Calculated properties

[binary-encounter-Bethe (BEB) theory on Hartree-Fock orbitals with an ωB97M-V threshold] gaseous SiH3(iPr-amd), name: (N,N'-diisopropylacetamidinato)silane (remark: this method missed its lab check): total electron-impact ionization cross section at the peak = 28.0 Å²
[r²SCAN on r²SCAN+rVV10 geometries] bare monoclinic ZrO2(-111), N atom (bonded to 2 C and Zr, and to Zr of the surface; one of 2 alike) of intact adsorbed Zr(NMe2)4, coverage 0.75 per nm² (remark: at best metastable, as a reacted form is lower): N Bader charge (ground state) = -1.32 e, Bader charge of N with the core hole (hole charge included) = -1.22 e, Bader electrons gained by the adsorbate upon core-hole creation (overestimates the charge transfer) = 0.22, range of initial-state N 1s core-level shifts among like atoms (max − min) = 0.28 eV